[PBEsol] Cu8O2SeS (F-43m) (remark: doubtful: the cell and its end members may not have kept one structure): ΔE_mix vs. P-43m Cu4OS and P-43m Cu4OSe = 8.701 meV/atom